First-principles data

Q: What does HSE06 (relaxed in HSE06) give for a single Cl-for-O substitution in a low-density model of amorphous InGaZnO4 at 5.24 g/cm³ (mean over sites) (remark: a learned potential made the glass; not checked against measurements)?
A: The Fermi level, counted upwards from the conduction band minimum, at which the ion takes two electrons and parts into a neutral O vacancy and a distant ion (charge +1) is 0.37 eV.